Computed values

Ag3PSe4 (space group Pmn21)
functional: r²SCAN
shear modulus: 13 GPa
Young's modulus: 34 GPa

BeCdS<sub>2</sub> (space group Pna2<sub>1</sub>, no. 33)
functional: HSE
calculated least direct gap: 3.64 eV

CuNiVO4 (space group Imma)
functional: HSE
calculated least direct gap: 1.75 eV

Sn<sub>15</sub>ThPbBa<sub>15</sub>O<sub>48</sub> (space group P1, no. 1)
functional: B3LYP
volume: 14.8 Å³/atom

Hf<sub>3</sub>CaN<sub>4</sub> (space group Pm-3m, no. 221)
functional: r2SCAN+rVV10
net moment: 0.00 μB/atom

Hf<sub>4</sub>Sc<sub>19</sub>LaN<sub>24</sub> (space group I4/mmm, no. 139)
functional: r²SCAN
density: 6.05 g/cm³
energy above competing phases: 52 meV/atom
cohesive energy: 6.72 eV/atom
states at Fermi level: 0.12 per eV per atom

NiErNd (space group Cmcm, no. 63)
functional: r²SCAN
energy of formation: -0.27 eV/atom

(001)-oriented IrCoBi<sub>2</sub>Se<sub>2</sub> surface (space group P2<sub>1</sub>2<sub>1</sub>2<sub>1</sub>, no. 19)
functional: r²SCAN
adsorption energy of whole H2 in r2SCAN: -0.49 eV

(112)-oriented Al<sub>2</sub>Ga<sub>2</sub>MnRe<sub>3</sub>Si<sub>4</sub> surface (space group P4mm, no. 99), non-spin-polarized
functional: r²SCAN
remark: may be polar
surface energy: 2.34 J/m2

CdBePo<sub>2</sub> (space group I-42d, no. 122)
functional: HSE
calculated band gap: 1.12 eV

(210)-oriented NbTaSi surface (space group Pnma, no. 62)
functional: r²SCAN
remark: on (210), next to Nb and Ta
energy of CH4's fragments side by side in r2SCAN: -1.53 eV

(0001)-oriented ScZn<sub>4</sub>Te<sub>6</sub> surface (space group P-3m1, no. 164)
functional: r²SCAN
surface energy: 0.16 J/m2

MnCu<sub>2</sub>GeSe<sub>4</sub> (space group Pmn2<sub>1</sub>, no. 31)
functional: PET-OMat corrected by r2SCAN, by classical dynamics
remark: an upper limit
log tracer diffusion coefficient of Cu (or its upper limit) at 600 K in the perfect crystal: -8.44 log₁₀ of cm²/s
log10 of Cu's ionic conductivity (or its upper limit) at 600 K in the perfect crystal, in dynamics under a potential corrected by DFT: -3.91 S/cm

Ag<sub>7</sub>Te<sub>4</sub> (space group P1, no. 1)
functional: r2SCAN+rVV10
bulk modulus: 64 GPa

monoclinic La<sub>2</sub>SiO<sub>5</sub>
functional: PBEsol, at the ground state's structure
estimated depth of Ce³⁺'s 5d level below the conduction band: 0.43 eV

(001)-oriented Y<sub>5</sub>CSe<sub>4</sub> surface (space group I4/m, no. 87)
functional: r²SCAN
adsorption energy of whole NH3 in r2SCAN: -0.92 eV

SnCu<sub>5</sub>NiGe (space group Pm, no. 6)
functional: HSE
calculated band gap: 0.00 eV

Ti<sub>32</sub>GaO<sub>16</sub> (space group R3m, no. 160)
functional: r2SCAN, for its lowest face
surface energy: 0.37 J/m²
work function: 4.97 eV

Mn<sub>7</sub>BiY<sub>8</sub>O<sub>24</sub> (space group P-1, no. 2)
functional: r2SCAN+U
largest atomic moment: 3.41 μB
magnetisation: 0.69 T
lead of parallel spins over the best other order: 6 meV per magnetic atom

Y2Ni (space group P3m1), (01-11) surface
functional: r²SCAN
surface energy: 1.06 J/m2

In2S (space group P63/mmc)
functional: r2SCAN+rVV10
volume: 25.2 Å³/atom

ordered Hf<sub>0.5</sub>Zr<sub>0.5</sub>NiGe (space group P-4m2, no. 115)
functional: r²SCAN
shear modulus: 90 GPa
Young's modulus: 226 GPa

MoAl<sub>3</sub>O<sub>6</sub> (space group R32, no. 155)
functional: r2SCAN+U
volume: 9.3 Å³/atom

celestine (SrSO4) (space group Pnma)
functional: r²SCAN
energy of formation: -2.42 eV/atom
expt.: formation enthalpy -2.5101 eV/atom (298 K)